DFT results

hydroxylated (1-102) surface of α-Al<sub>2</sub>O<sub>3</sub> at OH coverages of 4.1 nm⁻² (terminal) and 4.1 nm⁻² (bridging), band of the O-H stretch of OH bonded to Al (one mode per cell) at the reacting site after the step O-H* + HfCl4 → O-HfCl3* + HCl, 1.2 nm² cell
functional: GGA-PBEsol
remark: not checked against measurements; the product may have lower forms; rough, from few k-points
total in-plane IR intensity per cell (both components added): 21 km/mol